{"formula": "BeTl2GeTe4", "sg": "I-42m", "xc": "r2SCAN+rVV10", "calculated smallest direct gap [eV]": 0.62, "calculated band gap with SOC [eV]": 0.45}
{"formula": "VGa2CaO6", "sg": "C2/c", "xc": "r2SCAN+U", "calculated smallest direct gap [eV]": 1.65}
{"formula": "RuTiCa2O6", "sg": "P21/c", "xc": "HSE06", "calculated smallest direct gap [eV]": 1.37}
{"formula": "germanium(IV) sulfide (GeS2)", "sg": "I-42d", "xc": "GW (G₀W₀@r2SCAN)", "calculated smallest direct gap [eV]": 4.27, "QP renormalization factor Z_VBM": 0.76, "spectral weight of the quasiparticle peak at the CBM": 0.79, "calculated band gap with SOC [eV]": 4.22, "calculated smallest same-k valence-to-conduction gap with SOC [eV]": 4.26, "experimental value": "GeS2 (amorphous): optical gap 3.07 eV (298 K, Tauc gap)"}
{"formula": "ZrRb2SiO5", "sg": "Pnma", "xc": "r2SCAN", "calculated smallest direct gap [eV]": 4.24}
{"formula": "CoTb7I12", "sg": "R-3", "xc": "HSE06", "remark": "4f levels left out", "calculated smallest direct gap [eV]": 0.65, "calculated band gap with SOC [eV]": 0.60, "calculated smallest same-k valence-to-conduction gap with SOC [eV]": 0.64}
{"formula": "Ba2TeI2", "sg": "P-3m1", "xc": "HSE06", "calculated smallest direct gap [eV]": 3.63, "calculated band gap with SOC [eV]": 3.04, "calculated smallest same-k valence-to-conduction gap with SOC [eV]": 3.39}
{"formula": "C10H22N4O8", "sg": "P1", "xc": "r2SCAN+rVV10", "calculated smallest direct gap [eV]": 3.10}
{"formula": "Tl2Sn3Te4", "sg": "C2/m", "xc": "HSE06", "calculated smallest direct gap [eV]": 0.79, "calculated band gap with SOC [eV]": 0.00}
{"formula": "chlorine(IV) oxide (ClO2)", "sg": "Pbca", "xc": "HSE06", "calculated smallest direct gap [eV]": 1.46, "calculated band gap with SOC [eV]": 1.46}
{"formula": "Rb3Br2Cl", "sg": "Immm", "xc": "r2SCAN+rVV10", "calculated smallest direct gap [eV]": 4.97}
{"formula": "Li(N2H4)2(BH4)", "sg": "Pca21", "xc": "r2SCAN+rVV10", "calculated smallest direct gap [eV]": 6.06}